Formula  System  Functional  Remark  Initial-state chemical shift of the O 1s binding energy from its mean in the defect-free film [eV]  Initial-state oxygen 1s core-electron binding energy minus that of the same atom without the defect [eV]
melt-quenched amorphous InGaZnO₄ (quench rate 3 K/ps)  O atom (bonded to 1 In and 2 Ga; to 1 In, 2 Ga and 1 Zn without the defect; 2.57 Å from the defect) at an O vacancy holding one H (charge -1; as H on metal; the missing O was bonded to 2 Ga and 2 Zn; nearest metals Zn at 1.3 Å, Zn at 1.6 Å, Ga at 2.3 Å, In at 2.8 Å and Ga at 3.2 Å)  r2SCAN meta-GGA  not checked against measurements; a learned potential made the glass; it may ionize in a larger cell; metals trap two of the electrons, and in HSE06 such forms are almost never as stable as charge +1; without the cell's charged background, about 0.2 eV higher per unit of positive charge; with the core hole its sign may differ  -0.17  -0.18